Formula, Space group, Case, Functional, Remark, Result
MgGeN2, P3m1, +0.8% uniaxial strain along [0001], PET-OMat-S (machine-learned potential), -, "energy relative to the unstrained cell 0.650 meV/atom; uniaxial stress, positive in tension 2.145 GPa"
Ni3Zn3Sn2, Pmm2, +2% uniaxial strain along [001], MACE-MPA-0 (machine-learned potential), -, "energy relative to the unstrained cell 0.794 meV/atom; uniaxial stress, positive in tension 0.768 GPa"
cubic scandium nitride, -, "(001) biaxial strain, ε = -1.5%", TPSS, -, "energy relative to the unstrained cell 8.751 meV/atom; mean in-plane stress, positive in tension -7.728 GPa"
zincblende cadmium sulfide, F-43m, uniaxial strain ∥ [001]: +1%, DFT-PBEsol, -, "energy relative to the unstrained cell 0.141 meV/atom; uniaxial stress, positive in tension 0.285 GPa"
hafnium zirconium tin selenide (HfZrSnSe6), P3m1, "(0001) biaxial strain, ε = +2%", PBE+D3(BJ), -, "energy relative to the unstrained cell 7.800 meV/atom; mean in-plane stress, positive in tension 2.467 GPa"
GeBiSbTe4, -, "atomically thin sheet, biaxial in-plane strain ε = +1%", DFT-PBE, -, "energy relative to the unstrained cell 1.346 meV/atom; mean in-plane stress, positive in tension 0.992 N/m"
rhombohedral bismuth, R-3m, "(0001) biaxial strain, ε = +1.5%", DFT-PBEsol, -, "energy relative to the unstrained cell 3.375 meV/atom; mean in-plane stress, positive in tension 1.108 GPa"
rock-salt AgCl, Fm-3m, -3% biaxial strain in the (111) plane, MACE-MPA-0 (machine-learned potential), -, "energy relative to the unstrained cell 3.742 meV/atom; mean in-plane stress, positive in tension -0.888 GPa"
ruthenium nickel silicide (RuNiSi2), P21, "(100) biaxial strain, ε = -0.8%", DFT (LDA), -, "energy relative to the unstrained cell 1.929 meV/atom; mean in-plane stress, positive in tension -3.162 GPa"
lead hafnium titanium oxide (Pb2HfTiO6), Pmm2, "+1.5% [010] uniaxial strain, lateral dimensions fixed", MACE-MPA-0 (machine-learned potential), -, "energy relative to the unstrained cell 2.226 meV/atom; uniaxial stress, positive in tension 3.343 GPa"
rock-salt SrTe, Fm-3m, +0.8% biaxial strain in the (001) plane, MACE-MPA-0 (machine-learned potential), -, "energy relative to the unstrained cell 1.295 meV/atom; mean in-plane stress, positive in tension 0.671 GPa"
cadmium tin sulfide (CdSn4S5), I4/mmm, "(001) biaxial strain, ε = +0.75%", MACE-MPA-0 (machine-learned potential), -, "energy relative to the unstrained cell 0.818 meV/atom; mean in-plane stress, positive in tension 0.670 GPa"
niobium phosphide, I41md, "(110) biaxial strain, ε = -1%", DFT-PBEsol, -, "energy relative to the unstrained cell 4.739 meV/atom; mean in-plane stress, positive in tension -4.759 GPa"
Cd7S5Se2, R3m, uniaxial strain ∥ [1-100]: -1%, PET-MAD-S 1.6+D3(BJ) (machine-learned potential), -, "energy relative to the unstrained cell 0.343 meV/atom; uniaxial stress, positive in tension -0.408 GPa"
Co2Ni3CuAl6, Cm, -3% uniaxial strain along [001], EAM (force field), -, "energy relative to the unstrained cell 3.068 meV/atom; uniaxial stress, positive in tension -2.690 GPa"
BiSbSeTe2, -, "sheet, +3% biaxial strain in its plane", PET-OMAD-S (machine-learned potential), -, "energy relative to the unstrained cell 10.99 meV/atom; mean in-plane stress, positive in tension 1.809 N/m"
GeSiO4, P21/c, +2.4% biaxial strain in the (010) plane, PET-MAD-S 1.6 (machine-learned potential), -, "energy relative to the unstrained cell 15.51 meV/atom; mean in-plane stress, positive in tension 11.94 GPa"
scandium indium nitride (Sc5InN6), C2/m, "(100) biaxial strain, ε = +0.5%", DFT-PBEsol, -, "energy relative to the unstrained cell 0.726 meV/atom; mean in-plane stress, positive in tension 2.259 GPa"
cadmium zinc sulfide (CdZn4S5), R3m, "(0001) biaxial strain, ε = +1.2%", Stillinger-Weber (force field), -, "energy relative to the unstrained cell 2.439 meV/atom; mean in-plane stress, positive in tension 1.624 GPa"
Na2CO3, C2/m, "+3% biaxial strain in the (010) plane, other dimensions held", PET-OMAD-S+D3(BJ) (machine-learned potential), -, "energy relative to the unstrained cell 6.673 meV/atom; mean in-plane stress, positive in tension 2.924 GPa"
hafnium zirconium tantalum nitride (HfZr2TaN4), P3m1, "(0001) biaxial strain, ε = -1.5%", PET-OMAD-S (machine-learned potential), -, "energy relative to the unstrained cell 8.437 meV/atom; mean in-plane stress, positive in tension -7.974 GPa"
strontium titanium tin oxide (Sr2TiSnO6), I4/m, "ε_biax = -4.5% in the (100) plane, all other strains zero", rigid-ion Morse (force field), doubtful, "energy relative to the unstrained cell 71.59 meV/atom; mean in-plane stress, positive in tension -22.44 GPa"
t-zirconia, -, "+3.6% [110] uniaxial strain, lateral dimensions fixed", rigid-ion Morse (force field), doubtful, "energy relative to the unstrained cell 28.18 meV/atom; uniaxial stress, positive in tension 22.14 GPa"
3C-silicon carbide, -, uniaxial strain ∥ [110]: +1.2%, PBEsol+D3(BJ), -, "energy relative to the unstrained cell 2.063 meV/atom; uniaxial stress, positive in tension 5.343 GPa"